Calculations on oxygen vacancy near the a-Al₂O₃/a-InGaZnO₄ interface (1.5 Å into the amorphous InGaZnO4 from interface 1) with r²SCAN (remark: one site in one model; shallow levels aren't counted; a nearby site is lower; a lower state of another sort isn't counted; a lower structure may be missing) yield a stable charge across the gap of amorphous InGaZnO4 of 2 e.
Calculations on near-interface oxygen vacancy in a-SiO₂/a-InGaZnO₄, structural model 2 (0.5 Å into the amorphous InGaZnO4 from interface 2) with HSE06 (remark: one site in one model; shallow levels aren't counted; the defect moves or rebonds away from this site; a lower structure may be missing) yield a stable charge across the gap of amorphous InGaZnO4 of 2 e.